Simulation summary

Compound & Symmetry & Functional & Result \\
\hline
Ir1 Mn1 Zr2 & #123 & r2SCAN + SOC & magnetocrystalline anisotropy energy per unit volume -0.12 MJ/m³; magnetocrystalline anisotropy (MCA) -0.053 meV per magnetic atom \\
Gd1 Na1 Po2 & #166 & r2SCAN + SOC & magnetocrystalline anisotropy energy per unit volume 0.56 MJ/m³; magnetocrystalline anisotropy (MCA) 0.48 meV per magnetic atom \\
ordered Mn$_3$Ge$_{0.5}$Si$_{0.5}$ & #123 & r2SCAN + SOC & magnetocrystalline anisotropy energy per unit volume 1.66 MJ/m³; magnetocrystalline anisotropy (MCA) 0.17 meV per magnetic atom; μ₀H_K 16 T; magnetic hardness parameter κ 5.52; theoretical (BH)_max 14 kJ/m³ \\
Ge1 Mn4 Se8 & #166 & r2SCAN + SOC & magnetocrystalline anisotropy energy per unit volume -0.054 MJ/m³; magnetocrystalline anisotropy (MCA) -0.024 meV per magnetic atom \\
Fe4 Pd5 Pt1 & #123 & r2SCAN + SOC & magnetocrystalline anisotropy energy per unit volume -0.51 MJ/m³; magnetocrystalline anisotropy (MCA) -0.11 meV per magnetic atom \\
MgMnInS4 & Imma & r2SCAN + SOC & magnetocrystalline anisotropy energy per unit volume 0.057 MJ/m³; magnetocrystalline anisotropy (MCA) 0.052 meV per magnetic atom; μ₀H_K 0.45 T \\
La2Co2Cu & Immm & r2SCAN + SOC & magnetocrystalline anisotropy energy per unit volume 0.23 MJ/m³; magnetocrystalline anisotropy (MCA) 0.073 meV per magnetic atom \\
Cr3 Fe1 Rh4 & #139 & r2SCAN + SOC & magnetocrystalline anisotropy energy per unit volume -1.40 MJ/m³; magnetocrystalline anisotropy (MCA) -0.23 meV per magnetic atom \\
Ag2 Cr2 Mn1 Se6 & #12 & r2SCAN + SOC & magnetocrystalline anisotropy energy per unit volume 0.061 MJ/m³; magnetocrystalline anisotropy (MCA) 0.030 meV per magnetic atom \\
Fe1 Pd3 Zn2 & #123 & r2SCAN + SOC & magnetocrystalline anisotropy energy per unit volume -0.55 MJ/m³; magnetocrystalline anisotropy (MCA) -0.29 meV per magnetic atom \\
MnInF5 & C2/c & r2SCAN + SOC & magnetocrystalline anisotropy energy per unit volume 0.0056 MJ/m³; magnetocrystalline anisotropy (MCA) 0.0036 meV per magnetic atom \\
Tl3Bi2CrSe6 & C2/m & r2SCAN + SOC & magnetocrystalline anisotropy energy per unit volume 0.019 MJ/m³; magnetocrystalline anisotropy (MCA) 0.038 meV per magnetic atom \\
MgFe2PdO6 & R3 & r2SCAN + SOC & magnetocrystalline anisotropy energy per unit volume 0.032 MJ/m³; magnetocrystalline anisotropy (MCA) 0.010 meV per magnetic atom \\
Fe3 Ge2 Y1 & #194 & r2SCAN + SOC & magnetocrystalline anisotropy energy per unit volume 0.32 MJ/m³; magnetocrystalline anisotropy (MCA) 0.064 meV per magnetic atom \\
B4 Co4 Sr1 & #86 & r2SCAN + SOC & magnetocrystalline anisotropy energy per unit volume -0.064 MJ/m³; magnetocrystalline anisotropy (MCA) -0.0094 meV per magnetic atom \\
MoCo2 & Cmcm & r2SCAN + SOC & magnetocrystalline anisotropy energy per unit volume 0.84 MJ/m³; magnetocrystalline anisotropy (MCA) 0.096 meV per magnetic atom \\